Computed values

We ran PBEsol on HSE06 geometries on Cd on Al's site in wurtzite AlN in P63mc (charge +1, spin 1, about C1 symmetry, nucleus: Al with 4 N at 1.87 to 1.89 Å, 1.89 Å from the atom with the most spin, the lower in isotropic coupling's size of 2 such) and found that its ²⁷Al CQ is -3.14 MHz and its Voronoi spin population of the atom is 0.000 electrons.